WMoAl<sub>4</sub> [F222] / PBE / density 6.949 g/cm3 / ⟨d<sub>NN</sub>⟩ 2.652 Å / lattice parameter a 4.954 Å / lattice parameter b 8.343 Å / cell length c 8.967 Å / average W-site bond length (10 nearest neighbors) 2.753 Å
GaAlP<sub>2</sub> [R3m], R3m ordered phase, 12% dissimilar pairs / PBE / density 3.158 g/cm3 / ⟨d<sub>NN</sub>⟩ 2.383 Å / lattice parameter a 3.893 Å / cell length c 76.26 Å
InGe<sub>2</sub>GaSe<sub>5</sub> [P3m1] / rVV10 / density 5.505 g/cm3 / ⟨d<sub>NN</sub>⟩ 2.740 Å / lattice parameter a 3.986 Å / cell length c 15.89 Å / average In-site bond length (6 nearest neighbors) 2.838 Å
cubic perovskite potassium zinc fluoride, uniaxially strained by -2.4% along [001] / PBE / density 3.850 g/cm3 / ⟨d<sub>NN</sub>⟩ 2.216 Å / minimum first-shell distance around F 2.014 Å / maximum first-shell F–neighbour separation r<sub>max</sub> 2.079 Å / average Poisson strain 0.734 %; vs experiment: unstrained KZnF3 (perovskite, Pm-3m): density 4.02 g/cm³